DFT results

formula  system  method  remark  switching barrier [meV per formula unit]
wurtzite-type AlN containing Si at 6.25% of cation sites and charge-balancing cation vacancies at 2.08% of cation sites  (0001) film, +1% biaxial strain, one Al$_{44}$Si$_3$N$_{48}$ SQS, lowest-barrier unconstrained switching path found, 48 f.u.  HSE06 on r²SCAN+rVV10 geometries  not checked against measurements  65.3